Calculated properties

According to PBEsol, ErNi2Si2 in I4/mmm (+3% biaxial strain in the (100) plane) has a ⟨σ_∥⟩ (tension positive) of 6.388 GPa.